Simulation summary

r2SCAN molecular dynamics run on Si(100)-(2×1), with one F on each dimer atom, one impact of a neutral 35 eV Ar atom, incident along the normal, aimed at a point 0.1 Å from the highest Si atom, on a line that passes 0.59 Å from F 1.5 Å above the top and 0.10 Å from Si at the top, slab at 0 K, depths below the host's highest atom, negative above it (remark: one trajectory, not a mean) finished: distance from the projectile to the nearest atom at 1 fs = 3.23 Å, distance from the projectile to the nearest atom at 6 fs = 2.59 Å, distance from the projectile to the nearest atom at 11 fs = 1.98 Å, distance from the projectile to the nearest atom at 16.4 fs = 1.52 Å, distance from the projectile to the nearest atom at 19 fs = 1.49 Å, distance from the projectile to the nearest atom at 23.9 fs = 1.85 Å
RPBE//r2SCAN+rVV10 run on α-cristobalite SiO2(101) with 4.9 Q3 silanols per nm², etch step (*O)3SiF + HF(g) + H2O(g) → (*O)2SiF2 + *OH + H2O(g) (HF breaking the Si-O back bond, with H2O as the proton's relay), 1.63 nm² surface cell (remark: r2SCAN+rVV10 missed its lab check on barriers; a lower path may exist) finished: ΔE‡ relative to the adsorbed state = 1.84 eV, apparent activation barrier relative to the separated reactants = 1.08 eV, reverse barrier from the adsorbed products = 0.77 eV
r²SCAN run on interstitial O in a-InGaZnO4 cooled at a rate of 3 K ps⁻¹, at a site where it rests at charge 0 as a peroxide ion, with O bonded to Ga at 1.89 Å, In at 2.19 Å, and O bonded to Zn at 1.96 Å, In at 2.25 Å, Ga at 2.33 Å (remark: a learned potential made the glass; not checked against measurements, and a related check on crystals missed; one site in one model) finished: (0/2-) charge transition level above the VBM = 0.51 eV
r2SCAN+rVV10 run on In adatom on free-standing single-layer 1T-PtSe2 with a V_Pt monovacancy, at the highest point of the minimum-energy path through the sheet finished: E_def of the sheet = 2.40 eV
scalar-relativistic r2SCAN run on Kr + Sr system (two neutral atoms in free space), lowest-energy state found, separate α and β spatial orbitals finished: twice the total spin projection (2S_z) at 1.3 Å = 4, twice the total spin projection (2S_z) at 1.4 Å = 0.00, twice the total spin projection (2S_z) at 1.5 Å = 0.00, twice the total spin projection (2S_z) at 1.6 Å = 0.00, twice the total spin projection (2S_z) at 1.8 Å = 0.00, twice the total spin projection (2S_z) at 2 Å = 0.00
harmonic transition-state theory on RPBE//rev-vdW-DF2 run on cleavage of chlorine from surface-bound SiClI3, with SiI3 and Cl both staying adsorbed, on tetragonal MoSi2(112) terminated by silicon (remark: an adsorbate has partly split; the barrier may be far too high, as the path may not begin at the reactant's lowest pose; DFT didn't follow the whole path; an earlier saddle may be higher) finished: log10 k_f(200 °C) in s⁻¹ = 4.0, log10 k_f(300 °C) in s⁻¹ = 5.4, log10 k_f(400 °C) in s⁻¹ = 6.4
ωB97M-V//PBE0-D3(BJ) run on gaseous Ru(C2Me2)(CO)4, C2Me2: 2-butyne finished: spin multiplicity of the ground state = 1
ωB97M-V//ωB97X-D3(BJ) run on the gas-phase ion-pair formation e⁻ + Si(nPr)(OMe)3 → Si(OMe)3⁻ + nPr⁺ (rearranged) + e⁻ (remark: not checked against measurements) finished: 0 K thermochemical limit for the reaction = 9.63 eV